Cs4Pb2Cl4I3Br in #38 | HSE | density 4.117 g/cm³ | mean distance to the nearest neighbour 3.212 Å | lattice constant a 8.078 Å | lattice constant b 8.079 Å | lattice constant c 19.14 Å | mean distance from Br to its nearest neighbour 2.975 Å
Mg3Zr3Sc intermetallic in #63 | r²SCAN | density 4.025 g/cm³ | mean distance to the nearest neighbour 3.121 Å | lattice constant a 4.534 Å | lattice constant b 31.43 Å | lattice constant c 4.535 Å | mean distance from Zr to its 12 nearest neighbours 3.194 Å
Cu2RhTi2Al intermetallic in #139 | r²SCAN | density 7.004 g/cm³ | mean distance to the nearest neighbour 2.593 Å | lattice constant a 4.187 Å | lattice constant c 19.09 Å | mean distance from Al to its 14 nearest neighbours 2.788 Å | mean distance from Ti to its 14 nearest neighbours 2.811 Å
RuSnPb7 in P-6 | r²SCAN | density 10.96 g/cm³ | mean distance to the nearest neighbour 3.105 Å | lattice constant a 9.061 Å | lattice constant c 3.559 Å | mean distance from Sn to its nearest neighbour 3.368 Å | mean distance from Pb to its nearest neighbour 3.105 Å